Calculated properties

compound & space group & case & theory & remark & result \\
\hline
thermally driven ALD of RuAl by alternating exposure of the mixed aluminum/ruthenium-terminated RuAl(110) surface to RuCl4 and then Al(CH3CH(CH2)CH3)3 & - & doses: 10 Pa for 2 s then 100 Pa for 10 s, with 5 s purges & a mean-field microkinetic model on r2SCAN+rVV10//rev-vdW-DF2 (worse than guessing on published processes) & this model missed its lab check; growth from the precursor alone may be false; the precursor may be bound too weakly, as this method favours another spin; the slab's lower magnetic state isn't used; no growth of RuAl, with solid C favoured; that may be false, as this functional puts deposition too far uphill; the co-reactant alone keeps depositing its own metal; a gap in growth may be false, as a full layer can jam in the model & net Al loading per cycle at T = 200 °C 0.00 atoms/nm²; net Ru loading per cycle at T = 200 °C 0.00 atoms/nm² \\
sapphire (Al$_2$O$_3$) & - & S replacing O (SO) & r2SCAN meta-GGA & - & distance between S and its nearest neighbor O in the +5 charge state 1.53 Å; off-center displacement of S (charge state +5) 1.37 Å \\
T-phase (P42/nmc) Hf$_{0.5}$Zr$_{0.5}$O$_2$ (110) film with 6 layers of metal ions and vacuum on both sides & - & Miller indices referred to a 3.6 × 3.6 × 5.2 Å cell, alternating Hf and Zr planes, 1 NH$_3$ adsorbed per 26 Å² cell on each surface & r2SCAN+rVV10 & not checked against measurements; the bare film is only metastable; it may have no barrier to the lower form; only metastable & ΔE$_{ads}$ per NH$_3$ vs. the bare slab (exothermic if negative) -1.364 eV \\
Rh(C$_2$H$_4$)$_2$(2,4-pentanedionate) adsorbed on Rh(111) with a precoverage of 7.6 CO per nm² & - & 1.57 nm² cell, acac: acetylacetonate & optB88-vdW//rev-vdW-DF2 & the same calculation in rev-vdW-DF2 missed its lab check on clean surfaces; it may split as it lands & ΔE$_{ads}$ relative to the clean surface (positive = weaker adsorption) 0.63 eV \\
Ge(100)-(2×1):H,OH (one of each per dimer, OH at the same end of every dimer in a row) & - & band of the antisymmetric Hf-N stretch of N bonded to two C and Hf (mixed with the N-C stretch of CH2 bonded to C and N; rock of CH3 bonded to N; one mode per cell) at the reacting site after the step O-H* + Hf(NEtMe)4 → O-Hf(NEtMe)3* + HNEtMe, slab model with a cell area of 1.3 nm² & r2SCAN+rVV10 & the product may have lower forms & harmonic vibrational wavenumber ν̃ 516 cm^-1; harmonic frequency ω of the deuterated analog (D for H) 459 cm^-1 \\
an N vacancy near the interface of Al2O3 on Al0.25Ga0.75N(0001) & - & 4.0 Å into the Al0.25Ga0.75N from interface 1, the Ga face, (0001), of Al0.25Ga0.75N against Al2O3 & HSE06 hybrid DFT & one site in one model; shallow levels aren't counted & charge state with minimum formation energy at the Al$_{0.25}$Ga$_{0.75}$N VBM 3 e; stable charge state at the CBM of Al$_{0.25}$Ga$_{0.75}$N -1 e \\
RuSi & Pm-3m & Sb migration by the vacancy mechanism, on Si's site, paired with a vacancy of Si, rich limits set by the pure elements or spontaneous vacancies, ignoring other compounds & PBEsol on r2SCAN geometries & the same calculation in r2SCAN missed its lab check; diffusion in real samples may be far faster & Q with thermal equilibrium vacancies (Ru-rich limit) 2.25 eV; Q with thermal equilibrium vacancies (Si-rich limit) 3.17 eV \\
gas-phase protonolysis Rh(Me-amd)(CO)$_2$ + PH$_3$ → Rh(PH$_2$)(CO)$_2$ + HMe-amd & - & HMe-amd: N,N'-dimethylacetamidine, Me-amd: N,N'-dimethylacetamidinate & transition-state theory with Eckart tunneling on PBE0-D3(BJ)//ωB97X-D3(BJ) & the same calculation in ωB97M-V missed its lab check on rates & log10(k$_∞$/cm³ molecule⁻¹ s⁻¹) at 100 °C -18.1; log10(k$_∞$/cm³ molecule⁻¹ s⁻¹) at 200 °C -16.5; log10(k$_∞$/cm³ molecule⁻¹ s⁻¹) at 300 °C -16.0; log10(k$_∞$/cm³ molecule⁻¹ s⁻¹) at 400 °C -15.6 \\
amorphous mixed oxide of indium, gallium and zinc in the atomic proportions 2:1:1 & - & O atom (bonded to 2 In and 2 Ga; 3.64 Å from the defect) at an O vacancy holding one H (charge -1; as H on metal; the missing O was bonded to 2 In and 1 Ga; nearest metals In at 2.0 Å, In at 2.1 Å, Ga at 2.1 Å, Zn at 2.7 Å and Zn at 3.2 Å) & r2SCAN meta-GGA & such values missed their lab check; a learned potential made the glass; it may ionize in a larger cell; metals trap two of the electrons, and in HSE06 such forms are almost never as stable as charge +1 & oxygen-17 quadrupolar coupling C_Q -2.80 MHz; EFG asymmetry parameter η 0.75 \\
monoclinic HfO2 & P21/c & Cd on Hf's site, charge -1, spin 1/2, about C1 symmetry, nucleus: Cd with 7 O at 2.15 to 2.46 Å, part of the defect, 2.46 Å from the atom with the most spin & HSE06 hybrid DFT & this charge is never the stable one; the isotropic part lacks core polarization & ¹¹¹Cd isotropic hyperfine coupling constant 141 MHz; anisotropic ¹¹¹Cd hyperfine coupling constant b (A∥ = a + 2b) -12.2 MHz \\
monoclinic ZrO$_2$ & P2$_1$/c & N replacing O (NO), O site with 4 Zr ligands, mean bond length 2.21 Å, net spin moment 1 μB when the charge is 0 and 0 μB when it is -1, metastable geometry at charge 0 & DD-r2SCAN & one charge is never the lowest (negative U); the host also self-traps holes; such values missed their lab check & photon energy of vertical emission on hole capture at charge -1, if radiative 0.75 eV; vertical optical ionization energy, hole to the valence band, initial charge state 0 3.17 eV \\
tetragonal rutile SnO$_2$ & - & Al replacing Sn (AlSn), total magnetic moment 2 μB for q = +1 and 1 μB for q = 0 & HISS & this method missed its lab check & trap level E$_t$ − E$_v$ (+/0) 0.97 eV; trap depth E$_c$ − E$_t$ (+/0) 3.08 eV \\
pristine Al-O bond near the interface of amorphous Al$_2$O$_3$ on one-layer WSe$_2$ & - & 1.8 Å into the amorphous Al2O3 from interface 1, total charge 0, reaction: among the atoms of Al-O + HF, a step that breaks Al-O and O-H and forms Al-F and O-H & r2SCAN+rVV10 & one path at one site in one model; may include a change elsewhere in the stack; not checked against measurements & initial-state energy, E$_{IS}$, with the lone neutral site and HF in the gas phase as the energy zero -1.49 eV; energy of the final state with respect to the neutral site plus free HF -0.92 eV \\
amorphous Y2Si2O7 & - & one H2O molecule, at one cell's bottleneck, in a ring of 4 Y, 3 Si and 7 O atoms, centred 1.3 Å from the nearest atom of the undisturbed glass, closest contact H to O 1.39 Å & r2SCAN on r2SCAN+rVV10 geometries & not checked against measurements; a learned potential made the glass; bonds of the glass change; for the intact gas, which may also react with the glass; one of the path's saddles is unconfirmed, so the barrier may be too low; a lower path may be missing; the top is approximate, as no saddle converged & E$_a$ for permeation (highest transition state on the easiest route through the glass vs. the free gas) 1.18 eV; diffusion energy barrier ΔE$_{diff}$ (top of the easiest pathway through the glass, with the lowest-energy site as zero) 2.16 eV \\
am-Ta$_2$O$_5$ with a surface OH concentration of 4.7 per nm² & - & C atom (in C6H19N3OTa; bonded to 3 H and N; one of 6 alike) of the adsorbed product of the step O-Ta(NMe2)4* + H2O → O-Ta(NMe2)3(OH)* + HNMe2 (earlier: Ta(NMe2)5 binds at O-H and loses NMe2 as HNMe2), at a coverage of 0.79/nm² & r2SCAN+rVV10 & one small patch, and a learned potential made the glass; the surface is metastable, as it has a lower form; the product may have lower forms & minimum C–H bond length 1.09 Å; longest C–H bond length 1.10 Å; bonded C–N distance 1.46 Å; height h above the top non-H atom of the adsorbate-free slab 1.3 Å \\
bixbyite In$_2$O$_3$ & Ia$\bar{3}$ & Ti replacing In complexed with interstitial O (Ti$_{In}$–O$_{i}$), C1-symmetric defect with net charge -1 & HSE06 at r2SCAN's lattice & - & length of the defect's O-Ti bond 1.764 Å \\
zinc-blende GaAs & F-43m & O on As's site next to interstitial H, charge +1, spin 1/2, about Cs symmetry, nucleus: Ga with 1 H at 2.26 Å and 3 As at 2.43 to 2.45 Å, with the most spin & r2SCAN on HSE06 geometries & this charge is never the stable one; the isotropic part lacks core polarization; in a test radical the isotropic part was over 25% off the all-electron value & isotropic hyperfine parameter a(⁶⁹Ga) 846 MHz; dipolar hyperfine coupling T(⁶⁹Ga) (A∥ = A$_{iso}$ + 2T) 96.7 MHz \\
the reaction Rh(C2H4)2* → Rh(C2H4)* + C2H4* on Al/Rh-terminated RhAl(110) precovered with 5.9 AlCl per nm² & - & 1.01 nm² cell & harmonic transition-state theory on optB88-vdW//rev-vdW-DF2 & the same calculation in rev-vdW-DF2 missed its lab check on clean surfaces' barriers; an adsorbed state may be short-lived; the barrier may be too high, as the path starts above the reactants' lowest state; the layer rearranges into a higher form than its reference, and a lower one may exist; the barrier may be too low, as DFT didn't follow the whole path & log₁₀(k_−1/s⁻¹), reverse step, per site with θ = 1 for each reacting adsorbate, T = 300 °C -15.3 \\
amorphous In-Ga-Zn oxide (In:Ga:Zn = 10:1:1) & - & O atom (bonded to 3 In; 2.84 Å from the defect) at an O vacancy (charge +2; the missing O was bonded to 4 In; nearest metals In at 2.1 Å, In at 2.2 Å, In at 2.5 Å, In at 2.6 Å and Zn at 3.4 Å) & r2SCAN meta-GGA & such values missed their lab check; a learned potential made the glass & oxygen-17 quadrupolar coupling C_Q 5.31 MHz; EFG asymmetry parameter η 0.24 \\
short-circuited Ru(0001)/wurtzite Al$_{0.67}$Sc$_{0.33}$N(0001)/Ru(0001) capacitor & - & 8 cation planes thick, ordered alloy with zigzag chains of the rarer cation, hcp Ru strained to fit the film, abrupt single-domain model, with 1/3 N added for each outermost cation at its top interface, polarized toward the top interface, at the interface that the polarization points away from & r2SCAN+rVV10 & not checked against measurements & distance between the film's outermost cation plane and the first electrode plane 2.56 Å; buckling of the first electrode layer 0.23 Å; QTAIM charge per unit area on the closer half of the electrode 2.07 e/nm²; average net charge on the film's outermost nitrogen atoms from Bader analysis -1.92 e; maximum height of the film's N atoms above its outermost cation plane 0.83 Å \\
the gas-phase dissociative electron attachment e⁻ + Co(NH2)(cod) → Co(cod)⁻ + NH2 & - & cod: 1,5-cyclooctadiene & ωB97M-V//ωB97X-D3(BJ) & not checked against measurements; a ground state's spin is unsure; spin-contaminated & thermochemical reaction threshold ΔE(0 K) 3.35 eV \\
amorphous In-Zn oxide (In:Zn = 1:1) & - & 36 In atoms, defect-free, quenched sample 6 & r2SCAN meta-GGA & not checked against measurements; a learned potential made the glass & initial-state σ(ΔE$_B$) of In 1s across atoms 0.25 eV; lowest initial-state In 1s BE shift relative to the site average -0.53 eV; maximum initial-state In 1s CLS (site BE minus the atoms' mean BE) 0.48 eV \\
HfAl$_3$ & I4/mmm & interstitial Hf (Hf$_{i}$), TiAl3 prototype, Pearson symbol tI8 & r2SCAN meta-GGA & this method missed its lab check on diffusion in compounds; its lowest form is Hf on Al's site plus Al interstitial; a lower path may exist & migration barrier in the basal plane 1.50 eV; E$_a$ for diffusion in the a–b plane, formation energy included, stoichiometric material at 300 °C 3.33 eV; basal-plane migration barrier relative to the lowest metastable state on the path 0.68 eV; c-axis migration barrier 2.87 eV; activation energy for diffusion along c (formation + migration), stoichiometric crystal at 300 °C 4.71 eV; c-direction migration barrier E$_m$ (reference: lowest metastable intermediate on the path) 2.77 eV \\
hafnon (HfSiO$_4$) & - & Ti replacing Hf complexed with the Si vacancy (TiHf–VSi), charge -1, spin 1/2, about C2v symmetry, nucleus: Ti with 6 O at 1.75 to 2.37 Å, part of the defect, 3.43 Å from the atom with the most spin & PBEsol on HSE06 geometries & not checked against measurements & e²qQ/h of ⁴⁷Ti -24.0 MHz \\